Simulation summary

| Crystal | Space group | Theory | Cohesive energy by diffusion Monte Carlo [eV per atom] |
|---|---|---|---|
| ZrS3 | P21/m | diffusion Monte Carlo on cohesion (with LDA's fixed nodes) | 5.09 |
| Sr₂BeN₂ (strontium beryllium nitride) | C2/m, #12 | diffusion Monte Carlo on cohesion (with LDA's fixed nodes) | 4.10 |